Q: What does PBEsol give for the YZrAs(100) surface [No. 139] (thickness t = 4.0 Å)?
A: The work function Φ is 3.42 eV.

Q: What does r2SCAN give for a (0001) film of Co2AlGe2 (about 9 Å thick (on the ordered crystal's own axes), with Sn for the outermost Ge)?
A: The average DOS within approximately ±0.2 eV of the Fermi level is 0.640 states/eV per atom.

Task: estimate the PBEsol result for a (100) film of CuNiO2 (about 7 Å thick (on the ordered crystal's own axes), with Na for the outermost Cu).
Answer: net spin moment 0.08 μB/atom

Q: What does optB86b-vdW give for neutral Ag_i in AgBO2 [No. 12] (vs. pure elements, 32 atoms/cell) (remark: doubtful: it includes the strain energy of another functional's geometry)?
A: The defect formation enthalpy ΔH_f is 2.20 eV.

Q: What does LDA give for Si_As in Sc4AsS2 [No. 11] (1 of 4 replaced)?
A: The average DOS within approximately ±0.4 eV of the Fermi level is 0.632 states/eV per atom.

Task: estimate the HSE12 result for neutral V_Sn (site 1 of 3) in ordered Sn0.25Si0.75 [No. 156] (calculated in a cell of 36 atoms).
Answer: average DOS within approximately ±0.4 eV of the Fermi level 0.169 states/eV per atom

Task: estimate the GAM result for Mo_Cu in chalcopyrite CuBS2 (1 of 10 replaced).
Answer: total magnetization of the cell 0.999 μ_B and maximum spin magnetic moment on a single atom 0.581 μ_B

Q: What does r2SCAN+rVV10 give for Co_Ir in V6IrNi [No. 200] (1 of 4 replaced)?
A: The substitutional energy is 1.53 eV.